Computed values

Within r2SCAN on HSE06 geometries, an Al vacancy next to substitutional Zr on the Al site in wurtzite aluminium nitride [P6_3mc] (charge +1, spin 3/2, about Cs symmetry, nucleus: Al with 4 N at 1.87 to 1.88 Å, 1.87 Å from the atom with the most spin, mean of 2 alike) (remark: the ground state is unsure; the sign means little, as η is near 1) is found to have an e²qQ/h of ²⁷Al of -2.41 MHz.
Within r2SCAN on HSE06 geometries, substitutional Mg on the Al site next to substitutional Cl on the O site in α-aluminium oxide (charge +1, spin 1/2, about C1 symmetry, nucleus: Al with 6 O at 1.82 to 2.03 Å, 1.86 Å from the atom with the most spin) (remark: this charge is never the stable one) is found to have an e²qQ/h of ²⁷Al of -3.19 MHz and a Voronoi spin population of the atom of -0.008 electrons.